compound  space group  method  result
Ga4 Ir1 Rh3 Sr2  P-4m2, tetragonal  r²SCAN  reflectivity at 450 nm 55 %; reflectivity at 550 nm 59 %; reflectivity at 633 nm 63 %; reflectivity at 650 nm 63 %
Hg1 Mg2 Pd3  Cmmm, orthorhombic  r²SCAN  mean atomic volume 16.3 Å³/atom
K1 O5 Pu1 Sr2  Immm, orthorhombic  r2SCAN+U  mean atomic volume 17.6 Å³/atom
H1 N3 Th2  P3m1, trigonal  r²SCAN  computed lowest direct bandgap including spin-orbit interaction 1.77 eV